First-principles data

- O on N's site with added H near the interface of Si3N4 on the polar faces of GaN, 6.0 Å from the Si3N4/N-face GaN(000-1) interface (interface 2), on the GaN side: r2SCAN (remark: one site in one model; this method missed its lab check) bond length N-H (q = +2) 1.010 Å, harmonic wavenumber of the N-H stretching vibration for charge state +2 3550 cm-1, anharmonic ν̃(N–H) stretch, charge state +2 3408 cm-1, harmonic ν̃(N–D) for defect charge +2 2594 cm-1, anharmonic stretch wavenumber of the N-D bond, charge +2 2517 cm-1